First-principles data

Hf₃N (space group P6₃22) was studied in DFT (r2SCAN) (remark: doubtful: the average over energy may be far from the value at the Fermi level itself, and can even change the other way), where its density of states within about 0.4 eV of the Fermi energy equals 0.444 states/eV per atom.
Within vdW-DF-cx, a neutral Cu vacancy (site 1 of 3) in Mg4IrCu3 (space group P4/mmm) (32-atom cell) is found to have a density of states within about 0.4 eV of the Fermi energy of 0.373 states/eV per atom.